With hybrid DFT (HSE06), we obtain for Cu₂O (Fd3̄m) (remark: doubtful: it includes the strain energy of another functional's geometry) an energy relative to the Pn-3m structure of 72.38 meV/atom.